Simulation summary

When a V_Y^0 center in Al2 N3 Y1 (space group No. 164) (24-atom cell, μi = μi(pure element)) is calculated with DFT (PBE), the formation energy is 6.13 eV.